DFT results

PET-MAD-S 1.6 (machine-learned potential) gives C54 NbSi₂ (remark: without LO-TO splitting) a highest optical phonon frequency at Γ of 411 cm-1. PW91 gives AlB2-type HfB2 (space group P6/mmm) (remark: without LO-TO splitting) a highest optical phonon frequency at Γ of 794 cm-1. PET-OMat-S (machine-learned potential) gives Mn₂Co₄SiSb (space group R3̄m) (remark: without LO-TO splitting) a highest optical phonon frequency at Γ of 314 cm-1. EAM (force field) predicts that AlAg (space group R3̄m) (with the lattice vectors of AlCu) (remark: doubtful: it relaxed to a cell whose proportions differ from the given one's by over 8%; without LO-TO splitting) has a highest optical phonon frequency at Γ of 347 cm-1. PBE predicts that LiPdGa₂ (space group Fm3̄m) (remark: without LO-TO splitting) has a highest optical phonon frequency at Γ of 335 cm-1. rev-vdW-DF2 gives α-BeCl₂ (remark: without LO-TO splitting) a highest optical phonon frequency at Γ of 680 cm-1. MACE-MPA-0 (machine-learned potential) gives Ta₂NbSi₆ (space group C222) (remark: without LO-TO splitting) a highest optical phonon frequency at Γ of 394 cm-1. PBE gives CdZnSn2O6 (space group R3) (remark: without LO-TO splitting) a highest optical phonon frequency at Γ of 580 cm-1. EAM (force field) gives Co₃Cu₄Pt (space group P3m1) (remark: without LO-TO splitting) a highest optical phonon frequency at Γ of 299 cm-1. LDA predicts that KBiO₂ (space group P4mm) (remark: without LO-TO splitting) has a highest optical phonon frequency at Γ of 337 cm-1. PBEsol predicts that ordered In₀.₅Ga₀.₅Sb (space group P3m1) (remark: without LO-TO splitting) has a highest optical phonon frequency at Γ of 204 cm-1. LDA gives ZnSiN₂ (space group P3m1) ((0001) in-plane biaxial strain of +3.6%) (remark: without LO-TO splitting) a highest optical phonon frequency at Γ of 980 cm-1.